Computed values

Within r2SCAN+rVV10, AgSCO3F3 (R-3) (remark: doubtful: it includes the strain energy of another functional's geometry) is found to have a formation enthalpy of -1.4 eV per atom.
Ta2NbCo6Ga3 (Immm) was studied in r2SCAN meta-GGA, where its formation enthalpy equals -0.4 eV per atom.
Ni6SiSb (P4/mmm) was studied in TM, where its formation enthalpy equals -0.4 eV per atom.
Within r2SCAN meta-GGA, Zn2CuAl (Cmmm) is found to have a formation enthalpy of 0.0 eV per atom.
Within RPA@r2SCAN, SrMg2O3 (Immm) is found to have a formation enthalpy of -3.0 eV per atom.
Within r2SCAN+SOC, Sr3Li2Mg2P4 (P-3m1) is found to have a formation enthalpy of -1.2 eV per atom.
K2Mg2Si2O7 (P-31m) was studied in HSE06 hybrid DFT, where its formation enthalpy equals -2.7 eV per atom.
Within vdW-DF-C09, Cs4IrO4 (C2/m) (remark: doubtful: it includes the strain energy of another functional's geometry) is found to have a formation enthalpy of -1.5 eV per atom.
Within r2SCAN meta-GGA, RbTlInNbTe4 (I222) is found to have a formation enthalpy of -0.6 eV per atom.
NaCuS (F-43m) was studied in HSE06 hybrid DFT, where its formation enthalpy equals -0.6 eV per atom.
Within PET-OMat-S (machine-learned potential), ZnAgSb (P4/nmm) is found to have a formation enthalpy of 0.1 eV per atom.
Within HSE06 hybrid DFT, Cd3Hg2S5 (I-4m2) (remark: doubtful: it includes the strain energy of another functional's geometry) is found to have a formation enthalpy of -0.5 eV per atom.
KBC (P-6m2) was studied in RPA@r2SCAN (remark: doubtful: it includes the strain energy of another functional's geometry), where its formation enthalpy equals 0.1 eV per atom.
Within DFT (PBEsol), ScAgIn (Amm2) is found to have a formation enthalpy of -0.4 eV per atom.
SnWMoS6 (Cm) was studied in r2SCAN+D3(BJ), where its formation enthalpy equals -0.7 eV per atom.
Within DFT (PBEsol), TiRuAuPt (Pmmm) is found to have a formation enthalpy of -0.5 eV per atom.
RhSn2 (Fm-3m) was studied in r2SCAN meta-GGA, where its formation enthalpy equals -0.4 eV per atom.
Within PET-OMat-S (machine-learned potential), TiV2TaSi4 (Pmm2) is found to have a formation enthalpy of -0.3 eV per atom.
Within SG4, NaLi3Cl2I2 (C2) (remark: doubtful: it includes the strain energy of another functional's geometry) is found to have a formation enthalpy of -1.5 eV per atom.
Al4Sb3As (R-3m) was studied in HSE06 hybrid DFT, where its formation enthalpy equals 0.0 eV per atom.
Within DFT (PBEsol), Na2HgSiS3Se (Cm) is found to have a formation enthalpy of -0.8 eV per atom.
ZrMo2S8 (C2/m) was studied in HSE06+D3(BJ), where its formation enthalpy equals -0.6 eV per atom.
Nb5Mo3C4 (Cm) was studied in SG4, where its formation enthalpy equals -0.4 eV per atom.
InGa3Al2N6 (Pmm2) was studied in DFT-LDA, where its formation enthalpy equals -1.0 eV per atom.